DFT results

paratellurite (TeO₂), chromium substituting for tellurium by hybrid DFT (HSE06) (remark: this method missed its lab check on levels) → spectral width of the emission at room temperature (h⁺ capture, initial q = -2) 0.73 eV
corundum-type Ga₂O₃, iron substituting for gallium by DD-RSH-CAM (remark: a charge may not be stable; this method missed its lab check on levels) → photoluminescence linewidth at room temperature for recombination of a conduction-band electron with the defect in charge state +1 0.76 eV
hawleyite (CdS), chromium substituting for cadmium by hybrid DFT (HSE06) (remark: this method missed its lab check on levels) → photoluminescence linewidth at room temperature for recombination of a conduction-band electron with the defect in charge state +1 0.41 eV
rhombohedral LiNbO₃ (R3c, rhombohedral), tin substituting for lithium by DD-RSH-CAM (remark: a charge may not be stable) → spectral width of the emission at room temperature (h⁺ capture, initial q = +2) 0.66 eV